## Cl/Si(100)-(2×1) with Cl-Si-Si-Cl dimers, etch step (*Si)2(*SiCl)SnCl + Cl2(g) → (*Si)2SnCl2 + *SiCl2 (Cl2 breaking the Sn-Si dimer bond; Sn in place of the reacting Si atom), A_cell = 1.18 nm²
RPBE//r²SCAN+rVV10 results
remark: r2SCAN+rVV10 missed its lab check on barriers; a lower path may exist; a spin crossing wasn't calculated; a state is metallic, and so sensitive to the k-mesh; its electronic state is in doubt; other bonds change too; the product isn't quite the equation's
reverse barrier height: 2.29 eV